Task: estimate the r²SCAN+U result for Fe2GaIrO6 (No. 146).
Answer: E_form -1.53 eV atom⁻¹

Task: estimate the r²SCAN+rVV10 result for tellurium disulfide (TeS2) (No. 5).
Answer: E_form 0.05 eV atom⁻¹

Task: estimate the DFT (r2SCAN) result for AlN3Sc2 (No. 156).
Answer: E_form -1.96 eV atom⁻¹

Q: What does DFT (r2SCAN) give for AlGa2InO6 (No. 2)?
A: The E_form is -2.32 eV atom⁻¹.